Calculated properties

LiGaSe2 (Pna21) | vdW-DF-cx | formation energy: -0.88 eV per atom